DFT results

Ag<sub>7</sub>Al (C2/m)
functional: HSE
near-Fermi-level density of states (DOS, window half-width ≈ 0.4 eV): 0.253 states/eV per atom

CaHgBr<sub>2</sub> (11-20) surface (R-3m), 14.5 Å slab
functional: r²SCAN
conduction band minimum below the vacuum level: 2.25 eV

VNICl<sub>3</sub>, S atom occupying a Cl lattice site (site 3 of 3) in a sheet, 8.33% S-doped
functional: PBEsol+SOC
net spin magnetisation per cell: 0.989 Bohr magnetons
maximum local spin moment: 0.322 Bohr magnetons
max. abs. orbital moment on a single atom: 0.008 Bohr magnetons

Rb<sub>2</sub>ZnGe (010) surface (Cmcm), 19.6 Å slab
functional: vdW-DF2
remark: doubtful: it includes the strain energy of another functional's geometry
surface energy per unit area: 0.55 J m-2

ordered Ba<sub>0.5</sub>Ca<sub>0.5</sub>O (Pnma)
functional: HSE
calculated VBM–CBM gap: 4.27 eV

CsHSe (P21/m), (110) surface, 10.8 Å film
functional: HSE
ionisation energy: 4.87 eV

NaInP (P-1)
functional: HSE
Hill shear modulus: 17.24 GPa
isotropic Young's modulus in the Voigt–Reuss–Hill (VRH) scheme: 44.46 GPa
polycrystalline Poisson's ratio ν (Hill average): 0.289
polycrystalline longitudinal sound velocity: 3.965 km/s
transverse sound velocity v<sub>t</sub> of the polycrystalline aggregate: 2.158 km/s
Debye temperature from elastic constants: 244.3 K

Au<sub>2</sub>Cu (001) surface (I4/mmm), 5.7 Å slab
functional: HSE
remark: doubtful: the k-mesh, or the interpolation on it, may be too coarse
E<sub>vac</sub> − E<sub>F</sub>: 4.77 eV

Co<sub>2</sub>Cu<sub>2</sub>Al (I4/mmm)
functional: r²SCAN
remark: doubtful: it relaxed to a cell whose proportions differ from the given one's by over 8%
stiffness matrix element C13: 152.9 GPa
stiffness matrix element C33: 158.2 GPa
stiffness matrix element C44: 139.8 GPa
maximum local spin moment: 1.594 Bohr magnetons
element-resolved orbital moment for the most magnetic element: 0.063 Bohr magnetons
polycrystalline Poisson's ratio ν (Hill average): 0.340

ordered GaSe<sub>0.75</sub>S<sub>0.25</sub> (Pmc2<sub>1</sub>), P atom occupying a Se lattice site (site 3 of 3), 1 out of 12
functional: r2SCAN+D3(BJ)
substitution energy E<sub>sub</sub>: 1.70 eV

Mg<sub>4</sub>Au<sub>3</sub>Bi (R-3m), Pt atom occupying an Au lattice site (8-fold site), 8.33% Pt-doped
functional: OFR2
near-Fermi-level density of states (DOS, window half-width ≈ 0.4 eV): 0.285 states/eV per atom

PdAuAg4 (C2/m), (100) surface, 4.3 Å film
functional: r2SCAN+SOC
calculated VBM–CBM gap: 0.00 eV

CsCl-type PdMg (Pm-3m)
functional: r²SCAN
lattice parameter a: 3.152 angstrom
mass density: 6.930 g/cm3
average nearest-neighbour interatomic distance: 2.730 angstrom
mean nearest-neighbour (NN) distance of magnesium for a coordination number of 8: 2.730 angstrom
measured: a = 3.17 Å (B2)

ordered CuIn<sub>0.75</sub>Al<sub>0.25</sub>O<sub>2</sub> (C2/m), neutral In vacancy (site 1 of 2), 32-atom simulation cell, with respect to the elemental phases
functional: GGA-PBEsol
E<sub>f</sub>: 5.24 eV

ordered MoTe<sub>0.25</sub>S<sub>1.75</sub> (R3m)
functional: r2SCAN+rVV10
calculated VBM–CBM gap: 1.02 eV

Sr5N2Se2 (C2/m), (100) surface, 11.5 Å film
functional: HSE
average nearest-neighbour interatomic distance: 2.678 angstrom
film thickness t from the outermost nuclear positions: 9.153 angstrom
minimum atomic pair distance r<sub>min</sub>: 2.450 angstrom

Hf<sub>3</sub>GeO<sub>8</sub> (P2)
functional: r²SCAN
mass density: 9.029 g/cm3
average nearest-neighbour interatomic distance: 1.955 angstrom
lattice parameter a: 4.792 angstrom
length of lattice vector b: 5.558 angstrom
c-axis lattice parameter: 5.086 angstrom
lattice parameter β (conventional cell): 91.94 degrees

Pt<sub>2</sub>PdGe (Fmmm), Fe atom occupying a Pt lattice site (13-fold site), 1 out of 16
functional: r²SCAN
lattice parameter a: 7.681 angstrom
length of lattice vector b: 7.760 angstrom
c-axis lattice parameter: 8.067 angstrom
mean dopant-site bond length (CN = 13): 2.789 angstrom
relative variation of the volume per atom: -0.463 %

Ba<sub>2</sub>SiSe<sub>2</sub>S<sub>2</sub> (P2<sub>1</sub>/m)
functional: r²SCAN
average electron effective mass: 0.58 mₑ

EuZnSbF (101) surface (P4/nmm), 7.7 Å slab
functional: GGA-PBEsol
ionisation energy: 3.56 eV

CuGa<sub>4</sub>Al (I4/mcm), Ge atom occupying an Al lattice site, 1 out of 4
functional: r²SCAN
near-Fermi-level density of states (DOS, window half-width ≈ 0.4 eV): 0.312 states/eV per atom

Mg<sub>4</sub>Sn<sub>3</sub> (110) surface (Immm), 7.9 Å slab
functional: vdW-DF2
remark: doubtful
near-Fermi-level density of states (DOS, window half-width ≈ 0.2 eV): 0.540 states/eV per atom

TiTaRuCo (Pmmm), W substituting for Ta, 1 in 8
functional: r2SCAN+rVV10
substitution energy E<sub>sub</sub>: 1.07 eV

ordered Ga<sub>0.2</sub>Al<sub>0.8</sub>P<sub>0.8</sub>As<sub>0.2</sub> (010) surface (Cm), 3.9 Å slab
functional: HSEsol
conduction band minimum below the vacuum level: 3.57 eV

Si<sub>2</sub>CN<sub>4</sub> (Pc), Cr atom occupying a Si lattice site, 1 out of 8
functional: HSE
substitution energy E<sub>sub</sub>: 3.11 eV

CrFe<sub>4</sub>Rh (F-43m)
functional: HSE
near-Fermi-level density of states (DOS, window half-width ≈ 0.4 eV): 0.527 states/eV per atom
spin polarisation near the Fermi level: -28.02 %
maximum local spin moment: 3.600 Bohr magnetons

wolframite-type magnesium molybdate (P2/c), Si atom occupying an O lattice site (next to 1 Mg and 2 Mo), 1 out of 16
functional: HSE
remark: doubtful: two programs disagree under PBEsol
substitution energy E<sub>sub</sub>: 3.26 eV

Ti<sub>3</sub>VC<sub>2</sub>P<sub>2</sub> (11-20) surface (P3m1), 7.8 Å slab
functional: r²SCAN
near-Fermi-level density of states (DOS, window half-width ≈ 0.2 eV): 0.422 states/eV per atom

Pd<sub>12</sub>Ag<sub>3</sub>Ge (P4/mmm), neutral Pd vacancy (site 1 of 5), 32-atom supercell
functional: GGA-PBEsol
near-Fermi-level density of states (DOS, window half-width ≈ 0.4 eV): 0.935 states/eV per atom

TiNbRu<sub>6</sub> (P4/mmm)
functional: GGA-PBEsol
near-Fermi-level density of states (DOS, window half-width ≈ 0.4 eV): 1.165 states/eV per atom

Bi4YIn3O12 (P1)
functional: GGA-PBEsol
remark: doubtful
m<sub>h</sub>* (harmonic average over directions): 2.513 mₑ

Cs<sub>4</sub>MgAs<sub>2</sub> (R-3m)
functional: r²SCAN
bulk modulus B<sub>0</sub>: 12 GPa